First-principles data

[LDA] UPd2Si2 (I4/mmm), +1.2% biaxial strain in the (001) plane: electronic density of states near the Fermi level (within about 0.4 eV) = 1.557 states/eV per atom, E_strained − E_unstrained = 3.177 meV/atom, mean in-plane stress σ∥ (positive = tensile) = 2.312 GPa
[LDA] RbMg4Sb3 (P4/mmm): harmonic mean of the directional hole effective masses = 0.327 mₑ
[r²SCAN] Ru2NiCu5 (C2/m), at 10 GPa: cell length a = 5.384 angstrom, lattice parameter b = 8.410 angstrom, c = 4.824 angstrom, calculated density = 10.35 g/cm³, mean nearest-neighbour distance = 2.412 angstrom, shortest Ni–neighbor distance in the first coordination shell = 2.412 angstrom
[r²SCAN] Ca2MnSe3 (Cmcm), spins alternating (001) planes: calculated density = 4.001 g/cm³, mean nearest-neighbour distance = 2.663 angstrom
[PET-OMat-S (machine-learned potential)] NiAu6 (R-3m): ΔEf = 0.1 eV atom⁻¹
[vdW-DF2] Hf2AlN (R3m): volume = 17 Å3/atom
[PET-MAD-S 1.6+D3(BJ) (machine-learned potential)] NaMg2InSe4 (Ama2): ΔEf = -1.2 eV atom⁻¹
[PBEsol] La3AgN3 (P4/mmm) (remark: without LO-TO splitting): highest optical phonon frequency at Γ = 547 1/cm
[PBEsol] PrPtPdMg (P6_3mc): calculated density = 9.794 g/cm³, mean nearest-neighbour distance = 2.776 angstrom, cell length a = 4.497 angstrom, c = 9.037 angstrom, average distance from the Mg site to its 6 nearest neighbors = 2.711 angstrom
[MACE-MPA-0 (machine-learned potential)] Mn4PAs3 (Pm): frequency of the lowest Γ-point optical mode (negative values denote imaginary frequencies) = 127.5 1/cm
[r²SCAN] SiGeO4 (I-4) (remark: doubtful): harmonic mean of the directional hole effective masses = 4.971 mₑ
[MACE-MPA-0 (machine-learned potential)] Ag7Ga (Fmmm): volume = 18 Å3/atom
[r²SCAN] Ti2IrGa3 (R-3m), on the lattice of Hf2IrGa3: electronic density of states near the Fermi level (within about 0.2 eV) = 0.627 states/eV per atom
[PBEsol] B6As5Sb (Cm), +2% biaxial strain in the (001) plane, other dimensions held: me* = 0.29 mₑ
[HSE06] GeHf4S7Se3 (P3m1): calculated minimum direct energy gap = 1.502 eV
[PBEsol] LiLa2TaO6 (P21/c): me* = 2.16 mₑ